Q: What does r2SCAN give for Li3AlSe3 in P1?
A: The net magnetization is 0.0 μ_B/atom.

Q: What does r2SCAN+rVV10 give for K2BaSnTe4 in I-42m?
A: The net magnetization is 0.0 μ_B/atom.

Task: estimate the r2SCAN result for Dy5Pd2Pt in Cmcm (remark: 4f moments left out).
Answer: net magnetization 0.0 μ_B/atom

Task: estimate the r2SCAN+rVV10 result for Na3TbICl5 in P3c1 (remark: 4f moments left out).
Answer: net magnetization 0.0 μ_B/atom

Task: estimate the r2SCAN result for Sc3CO2 in I4/mmm.
Answer: net magnetization 0.0 μ_B/atom

Task: estimate the r2SCAN+rVV10 result for SnNOF5 in Cc.
Answer: net magnetization 0.0 μ_B/atom

Task: estimate the r2SCAN result for TlTaS3 in Pnma.
Answer: net magnetization 0.0 μ_B/atom

Task: estimate the r2SCAN result for monazite-type bismuth orthophosphate.
Answer: net magnetization 0.0 μ_B/atom

Q: What does PBE give for SrAu in Cmcm?
A: The net magnetization is 0.0 μ_B/atom.

Q: What does r2SCAN give for Pt5In3 in Immm?
A: The net magnetization is 0.0 μ_B/atom.

Task: estimate the optB86b-vdW result for TlBiCl6 in C2.
Answer: net magnetization 0.0 μ_B/atom

Task: estimate the r2SCAN+rVV10 result for Th2Mo in I4/mcm.
Answer: net magnetization 0.0 μ_B/atom

Q: What does r2SCAN give for Tm2Cu2In in P4/mbm (remark: 4f moments left out)?
A: The net magnetization is 0.0 μ_B/atom.

Task: estimate the r2SCAN+rVV10 result for NiGe2 in Fm-3m.
Answer: net magnetization 0.0 μ_B/atom

Q: What does r2SCAN+rVV10 give for NaYMgCl6 in C2?
A: The net magnetization is 0.0 μ_B/atom.

Q: What does r2SCAN give for Ca6ZrO8 in Fm-3m?
A: The net magnetization is 0.0 μ_B/atom.

Q: What does r2SCAN give for Rh3In4Ge3 in R-3m?
A: The net magnetization is 0.0 μ_B/atom.

Task: estimate the HSE06+D3 result for CaTeO3 in R-3.
Answer: net magnetization 0.0 μ_B/atom

Task: estimate the r2SCAN result for CaLaNi4 in R-3m.
Answer: net magnetization 0.0 μ_B/atom

Q: What does vdW-DF3-opt2 give for Bi(IO3)2Cl in P-1?
A: The net magnetization is 0.0 μ_B/atom.

Task: estimate the r2SCAN result for marcasite FeS2 in Pnnm.
Answer: net magnetization 0.0 μ_B/atom

Task: estimate the r2SCAN result for pyrite-type palladium diarsenide.
Answer: net magnetization 0.0 μ_B/atom

Q: What does r2SCAN give for TiCoGa5 in Cmmm (remark: the magnetic order is undecided)?
A: The net magnetization is 0.2 μ_B/atom.

Q: What does r2SCAN give for LiAlGeO4 in Imma?
A: The net magnetization is 0.0 μ_B/atom.